First-principles data

formula & space group & system & functional & density of states N(E) averaged over approximately E$_F$ ± 0.2 eV [states/eV per atom] \\
\hline
NbWMoSi$_6$ & Fmm2 & (001) in-plane biaxial strain of -1.2% & revTPSS & 0.276 \\